Calculated properties

Crystal	Functional	Result
cubic ScPt3(100)/tetragonal HfO2(001) junction	r2SCAN+rVV10	shortest distance across the interface 2.02 Å; interface dipole Δ 0.68 eV
CsCl-type PrHg(110)/β-Ag2MoO4(110) junction	r2SCAN+rVV10	shortest distance across the interface 2.34 Å; interface dipole Δ -1.25 eV
cubic LaRu2(111)/tetragonal HgCdTe2(001) [zincblende (100)] junction	r2SCAN+rVV10	shortest distance across the interface 2.63 Å; interface dipole Δ -1.40 eV
trigonal Ti3O(0001)/rhombohedral InSe(0001) junction	r2SCAN+rVV10	shortest distance across the interface 2.45 Å; interface dipole Δ -0.65 eV
cubic ScAl3(100)/rhombohedral CuGaO2(01-12) junction	r2SCAN+rVV10	shortest distance across the interface 1.84 Å; interface dipole Δ 0.66 eV
P6/mmm NbB2(10-11) on I41/amd BaCu2O2(101)	r2SCAN+rVV10	shortest distance across the interface 1.85 Å; interface dipole Δ 3.08 eV
hexagonal Hf(0001)/rhombohedral Bi2Se3(0001) junction	r2SCAN+rVV10	shortest distance across the interface 2.60 Å; interface dipole Δ -0.58 eV
cubic ZrC(100)/trigonal La2O3(0001) junction	r2SCAN+rVV10	shortest distance across the interface 2.13 Å; interface dipole Δ 1.09 eV
hexagonal Ti5Si3(10-10)/monoclinic BiVO4(010) junction	r2SCAN+rVV10	shortest distance across the interface 1.95 Å; interface dipole Δ -1.41 eV
hexagonal Hf(0001)/cubic SrTiO3(100) junction	r2SCAN+rVV10	shortest distance across the interface 2.14 Å; interface dipole Δ 0.65 eV
TaN(10-10) [P-6m2]/monoclinic SrAl4O7(100) junction	r2SCAN+rVV10	shortest distance across the interface 1.93 Å; interface dipole Δ 4.33 eV
C2/c Y2MoO6(100) on R-3c LaAlO3(01-12)	r2SCAN+rVV10	shortest distance across the interface 2.25 Å; interface dipole Δ 1.66 eV
fcc Pd(111)/rhombohedral MgCN2(01-12) junction	r2SCAN+rVV10	shortest distance across the interface 2.21 Å; interface dipole Δ 1.22 eV
Heusler Co2MnGe(110)/cubic Cu3TaSe4(110) junction	r2SCAN+rVV10	shortest distance across the interface 2.30 Å; interface dipole Δ -1.17 eV
cubic HfRu(110)/rocksaline MgMoN2(0001) junction	r2SCAN+rVV10	shortest distance across the interface 2.78 Å; interface dipole Δ 0.98 eV
cubic YPt3(100)/PbFCl-type NdOCl(001) junction	r2SCAN+rVV10	shortest distance across the interface 2.70 Å; interface dipole Δ -0.10 eV
cubic ScPt3(111)/rhombohedral YOF(0001) junction	r2SCAN+rVV10	shortest distance across the interface 2.07 Å; interface dipole Δ 1.10 eV
tetragonal SrS2(001)/cubic InAs(100) junction	r2SCAN+rVV10	shortest distance across the interface 2.31 Å; interface dipole Δ 0.22 eV
trigonal TiSe2(0001)/cubic LaPt2(111) junction	r2SCAN+rVV10	shortest distance across the interface 2.44 Å; interfacial contact potential 1.70 eV
cubic BaMoO3(110)/tetragonal CdSnP2(110) junction	r2SCAN+rVV10	shortest distance across the interface 2.08 Å; interface dipole Δ -0.95 eV
anti-ThCr2Si2-type La2BiO2(103)/tetragonal AlInP2(100) [zincblende (110)] junction	r2SCAN+rVV10	shortest distance across the interface 1.79 Å; interface dipole Δ -1.61 eV
fluorite-type NiSi2(111)/tetragonal AlGaAs2(112) [zincblende (110)] junction	r2SCAN+rVV10	shortest distance across the interface 2.35 Å; interface dipole Δ 0.07 eV
L12 HfIr3(100)/tetragonal Hg2GeSe4(001) junction	r2SCAN+rVV10	shortest distance across the interface 2.46 Å; interface dipole Δ -0.12 eV
P63/mmc RhTe(10-10) on F-43m CdS(110)	r2SCAN+rVV10	shortest distance across the interface 2.53 Å; interface dipole Δ -0.06 eV